| Compound | Space group | Case | Functional | Remark | Substitution energy [eV] |
|---|---|---|---|---|---|
| GeCu$_{2}$O$_{4}$ | #70 | tantalum atom occupying a germanium lattice site, sublattice concentration 1/4 | LAK | not the ground state; doubtful: it includes the strain energy of another functional's geometry | -3.99 |
| Hf$_{3}$C$_{2}$Sn MAX phase | - | cadmium atom occupying a tin lattice site, sublattice concentration 1/6 | DFT-HSE06 | - | 0.41 |
| cubic hafnium vanadate | #205 | lutetium atom occupying a hafnium lattice site, sublattice concentration 1/4 | r2SCAN+D3(BJ)-ATM | - | 2.91 |
| CuAu-ordered copper indium disulfide | #115 | tungsten atom occupying an indium lattice site, sublattice concentration 1/8 | DFT-HSE06 | doubtful: it includes the strain energy of another functional's geometry | 2.81 |